Simulation summary

transition-state theory on rev-vdW-DF2//r2SCAN+rVV10 predicts that MoCl5 adsorbed on a full inhibitor layer of (dimethylamino)trimethylsilane (bound by SiMe3(NMe2) → SiC5H14N* + ½ H2; 2.0 per nm²), less one molecule per cell, on clean rhodium (111) surface (0.99 nm² supercell, gas pressure 10 Pa) (remark: not checked against measurements; its electronic state is in doubt; r2SCAN+rVV10's magnetism here may be an artefact; with estimated vibrations) has a log10 of the equilibrium fractional coverage by the intact molecule at 400 °C, ignoring reactions of 0.0. transition-state theory on rev-vdW-DF2//r2SCAN+rVV10 predicts that the reaction [C4H9S]* + Ru(EtCp)2 → EtCp* + [C4H9S]Ru(EtCp) (Ru(EtCp)2 = bis(ethylcyclopentadienyl)ruthenium) at a full inhibitor layer of butanethiol (bound by BuSH → C4H9S* + ½ H2; 6.5 per nm²) on bare (110) face of NiAl (0.92 nm² supercell, gas pressure 10 Pa) (remark: not checked against measurements; a surface atom is drawn up, over an unknown barrier; an inhibitor lifts off the surface, over an unknown barrier; crowded by its periodic images; from a constrained structure, not a true saddle; with estimated vibrations) has a decadic logarithm of the rate coefficient in s⁻¹ for reaction out of the adsorbed state at 250 °C of -30.1. transition-state theory on rev-vdW-DF2//r2SCAN+rVV10 predicts that (cyclopentadienyl)indium adsorbed on a full inhibitor layer of (dimethylamino)trimethylsilane (bound by SiMe3(NMe2) → SiC5H14N* + ½ H2; 2.0 per nm²), less one molecule per cell, on clean molybdenum (110) surface (1.54 nm² supercell, gas pressure 10 Pa) (remark: not checked against measurements; with estimated vibrations) has a log10 of the equilibrium fractional coverage by the intact molecule at 250 °C, ignoring reactions of 0.0. HSE06-D3(BJ)//r2SCAN+rVV10 predicts that tricarbonyl(trimethylenemethane)ruthenium adsorbed on a full inhibitor layer of 3-hexyne (bound by hexyne + H* → C6H11*; 2.8 per nm²), less one molecule per cell, on wurtzite CoO(0001) with 5.7 bridging OH per nm² (a model of native cobalt oxide) (1.40 nm² supercell) (remark: not checked against measurements) has a ΔE_ads for the molecularly adsorbed state (negative = stable) of -0.68 eV. transition-state theory on rev-vdW-DF2//r2SCAN+rVV10 gives MoOCl4 adsorbed on Si(100)-(2×1):OH,H (one pair per dimer, OH confined to one side of the dimer row) (1.18 nm² supercell) (remark: not checked against measurements; an electron probably moves on adsorption) an Ea(molecular desorption, 250 °C) in the Arrhenius rate law of 1.02 eV, a common logarithm of k_des in s⁻¹ for the molecularly adsorbed species leaving intact at 150 °C of 4.8, a common logarithm of k_des in s⁻¹ for the molecularly adsorbed species leaving intact at 250 °C of 7.2, a common logarithm of k_des in s⁻¹ for the molecularly adsorbed species leaving intact at 350 °C of 8.7 and a common logarithm of k_des in s⁻¹ for the molecularly adsorbed species leaving intact at 450 °C of 9.8. optB88-vdW//r2SCAN+rVV10 gives the reaction Rh(acac)3 → Rh(acac)2* + acac* (Rh(acac)3 = tris(acetylacetonato)rhodium) on clean ruthenium (0001) surface (1.57 nm² supercell) (remark: r2SCAN+rVV10 missed its lab check on barriers; crowded by its periodic images; from a constrained structure, not a true saddle; the adsorbed molecule has a nearly broken bond) an energy barrier with respect to the adsorbed state of 0.86 eV. transition-state theory on rev-vdW-DF2//r2SCAN+rVV10 gives the reaction [C4H9S]* + TiI4 → I* + [C4H9S]TiI3 at a full inhibitor layer of butanethiol (bound by BuSH → C4H9S* + ½ H2; 5.6 per nm²) on bare (100) face of TiN (1.78 nm² supercell, gas pressure 10 Pa) (remark: not checked against measurements; from a constrained structure, not a true saddle; its electronic state is in doubt; the final products' energy is unknown; the reference layer relaxed to a lower form; the top may be a constrained point on the way into the layer; with estimated vibrations) a log10 of the net rate per site in s⁻¹ at 250 °C, ignoring competing reactions of -38.6, a log10 of the net rate per site in s⁻¹ at 400 °C, ignoring competing reactions of -30.3 and a log10 of the net rate per site in s⁻¹ at 550 °C, ignoring competing reactions of -25.0. r2SCAN+rVV10 gives HfCl4 adsorbed on a full inhibitor layer of butanal (bound by butanal → C4H7O* + ½ H2; 4.0 per nm²) on clean tungsten (110) surface (1.48 nm² supercell) a nearest-neighbor distance from the molecule's Hf to inhibitor H of 2.60 Å, a Hf height of the precursor above the pristine layer's top heavy atom of 1.5 Å and a Q_Bader(adsorbate) of 0.01 e. r2SCAN+rVV10 predicts that the reaction [C4H9S]* + ZnEt2 → Et* + [C4H9S]ZnEt (ZnEt2 = diethylzinc) at a full inhibitor layer of butanethiol (bound by BuSH + OH* → C4H9S* + H2O; 3.3 per nm²) on amorphous HfO2 with 6.7 OH per nm² (1.19 nm² cell) (remark: not checked against measurements; from a constrained structure, not a true saddle; one patch of a glass that a learned potential made; the constraint may raise the top) has an apparent barrier (transition state vs. separated reactants) of -0.10 eV and an energy barrier with respect to the adsorbed state of 0.57 eV. transition-state theory on optB88-vdW//r2SCAN+rVV10 gives the reaction Si(OH)(OtBu)3 → C12H27O4Si* + H* (by O-H scission; Si(OH)(OtBu)3 = tris(tert-butoxy)(hydroxy)silane) at a full inhibitor layer of (dimethylamino)trimethylsilane (bound by SiMe3(NMe2) + H* → SiC3H9* + C2H7N; 2.8 per nm²), less one molecule per cell, on a-SiO2 (4.1 OH/nm²) (1.45 nm² supercell, gas pressure 10 Pa) (remark: not checked against measurements; one patch of a glass that a learned potential made; the slab has a lower form; with estimated vibrations) a log10 of the net rate per site in s⁻¹ at 150 °C, ignoring competing reactions of -8.9, a log10 of the net rate per site in s⁻¹ at 250 °C, ignoring competing reactions of -7.9 and a log10 of the net rate per site in s⁻¹ at 350 °C, ignoring competing reactions of -7.5. transition-state theory on HSE06-D3(BJ)//r2SCAN+rVV10 predicts that the reaction O-H* + Ru(EtCp)2 → O-Ru(EtCp)* + EtCpH (Ru(EtCp)2 = bis(ethylcyclopentadienyl)ruthenium) at a full inhibitor layer of (dimethylamino)trimethylsilane (bound by SiMe3(NMe2) + H* → SiC3H9* + C2H7N; 2.3 per nm²), less one molecule per cell, on hydroxylated rutile SnO2(110), with 4.7 terminal OH and 4.7 bridging OH per nm² (1.29 nm² cell, gas at 10 Pa) (remark: not checked against measurements; sensitive to the slab's thickness; with estimated vibrations) has an Arrhenius-form activation energy for release of the gaseous product from the surface at 250 °C of 1.44 eV and a 250 °C desorption rate constant of the gaseous product, as log10(k/s⁻¹) of 3.4. transition-state theory on r2SCAN+rVV10 gives H2 adsorbed on amorphous MoO3 with 4.1 OH per nm² (a model of molybdenum's native oxide), carrying the product of Mo(cht)(CO)3 → Mo(cht)(CO)2* + CO (1.46 nm² supercell) (remark: not checked against measurements; one patch of a glass that a learned potential made; the precursor's own reaction is doubtful; the reference surface relaxed to a lower form) an Ea(molecular desorption, 250 °C) in the Arrhenius rate law of 0.21 eV, a log10(ν_des / s⁻¹) for desorption of the intact molecule at 250 °C of 12.8, a common logarithm of k_des in s⁻¹ for the molecularly adsorbed species leaving intact at 150 °C of 10.3, a common logarithm of k_des in s⁻¹ for the molecularly adsorbed species leaving intact at 250 °C of 10.8, a common logarithm of k_des in s⁻¹ for the molecularly adsorbed species leaving intact at 350 °C of 11.1 and a common logarithm of k_des in s⁻¹ for the molecularly adsorbed species leaving intact at 450 °C of 11.3. transition-state theory on r2SCAN+rVV10 gives the reaction [C2H5O]* + HfCl4 → Cl* + [C2H5O]HfCl3 at a full inhibitor layer of ethanol (bound by EtOH → C2H5O* + ½ H2; 7.8 per nm²), less one molecule per cell, on bare cubic TaN(100), distorted (1.54 nm² cell, gas at 10 Pa) (remark: not checked against measurements; a higher saddle may lie on the way; an unconfirmed saddle; in the adsorbed product the ligand only bridges to the surface; its electronic state is in doubt; the ideal slab's distortion is peculiar to this cell; with estimated vibrations) a log10 of the reverse rate constant in s⁻¹ at 250 °C of 5.1. r2SCAN+rVV10 gives the reaction HfCp(NMe2)3 → C11H22HfN3* + H* (by C-H scission; HfCp(NMe2)3 = (cyclopentadienyl)tris(dimethylamido)hafnium) at a full inhibitor layer of isopropanol (bound by iPrOH → C3H7O* + ½ H2; 3.4 per nm²) on clean copper (111) surface (1.48 nm² supercell) (remark: the inhibitors move aside, over an unknown barrier) a reacting C···H separation at the transition state of 2.01 Å, a reacting H···Cu separation at the transition state of 3.12 Å and a reacting C···Cu separation at the transition state of 4.04 Å. r2SCAN+rVV10 gives the reaction Ru(EtCp)2 → C14H17Ru* + H* (by C-H scission; Ru(EtCp)2 = bis(ethylcyclopentadienyl)ruthenium) at a full inhibitor layer of butylphosphonic acid (bound by BuPO3H2 → PC4H10O3* + ½ H2; 5.4 per nm²), less one molecule per cell, on clean cobalt (0001) surface (1.47 nm² supercell) a reacting C···H separation at the transition state of 1.76 Å, a reacting H···Co separation at the transition state of 1.58 Å and a reacting C···Co separation at the transition state of 2.22 Å. transition-state theory on ωB97M-V//r2SCAN+rVV10 predicts that the reaction C4H7O2* + H2 → nPrCOOH + H* at a full inhibitor layer of butanoic acid (bound by nPrCOOH + OH* → C4H7O2* + H2O; 4.5 per nm²) on amorphous Al2O3 with 7.2 OH per nm² (1.11 nm² cell, gas at 10 Pa) (remark: r2SCAN+rVV10 missed its lab check on layers' densities and losses; one patch of a glass that a learned potential made; the reference surface relaxed to a lower form; the slab has a lower form) has an Arrhenius-form activation energy for release of the gaseous product from the surface at 250 °C of 0.77 eV and a 250 °C desorption rate constant of the gaseous product, as log10(k/s⁻¹) of 9.8. r2SCAN+rVV10 gives PH3 adsorbed on chlorine-passivated Si0.5Ge0.5(100)-(2×1) surface with a single Cl on every dimer atom (1.22 nm² supercell) (remark: not checked against measurements; one random arrangement of the alloy) a ΔE_ads for the molecularly adsorbed state (negative = stable) of -0.15 eV. RPBE//r2SCAN+rVV10 gives the reaction Ti(NMe2)4 → Ti(NMe2)3* + NMe2* (Ti(NMe2)4 = tetrakis(dimethylamido)titanium) on disordered RuO2 layer on Ru(0001), with 3.8 OH per nm² (a model of ruthenium's native oxide) (1.57 nm² supercell) (remark: r2SCAN+rVV10 missed its lab check on barriers; its electronic state is in doubt; one patch of a glass that a learned potential made; other bonds change too) an apparent barrier (transition state vs. separated reactants) of 2.22 eV. transition-state theory on HSE06-D3(BJ)//r2SCAN+rVV10 predicts that bis(cyclopentadienyl)ruthenium adsorbed on a-Si2N2O with NH2, OH and NH surface densities of 1.7, 3.4 and 3.4 nm⁻² (1.18 nm² supercell) (remark: not checked against measurements; one patch of a glass that a learned potential made; the slab has a lower form) has an Ea(molecular desorption, 250 °C) in the Arrhenius rate law of 0.73 eV, a common logarithm of k_des in s⁻¹ for the molecularly adsorbed species leaving intact at 150 °C of 7.8, a common logarithm of k_des in s⁻¹ for the molecularly adsorbed species leaving intact at 250 °C of 9.5, a common logarithm of k_des in s⁻¹ for the molecularly adsorbed species leaving intact at 350 °C of 10.6 and a common logarithm of k_des in s⁻¹ for the molecularly adsorbed species leaving intact at 450 °C of 11.4. r2SCAN+rVV10 predicts that the reaction Ru(tmm)(CO)3 → Ru(tmm)(CO)2* + CO* (Ru(tmm)(CO)3 = tricarbonyl(trimethylenemethane)ruthenium) at a full inhibitor layer of 3-hexyne (bound by hexyne → C6H9* + ½ H2; 3.0 per nm²) on clean platinum (111) surface (1.67 nm² supercell) (remark: a surface atom is drawn up, over an unknown barrier; an unconfirmed saddle; the inhibitors move aside, over an unknown barrier) has a QTAIM charge of the reacting Ru atom at the transition state of 0.77 e and a QTAIM charge of the reacting C atom at the transition state of 1.04 e. transition-state theory on r2SCAN+rVV10 predicts that the reaction Ru(CO)3(chd·H)* + H2 → RuH(CO)3* + chd·H2 on amorphous TiO2 with 4.1 OH per nm², carrying the product of O-H* + Ru(chd)(CO)3 → O-Ru(CO)3(chd·H)* (1.46 nm² supercell, gas pressure 10 Pa) (remark: not checked against measurements; one patch of a glass that a learned potential made) has a 250 °C desorption rate constant of the gaseous product, as log10(k/s⁻¹) of 9.6 and a decadic logarithm of the reaction probability per incident molecule at 250 °C of -11.5.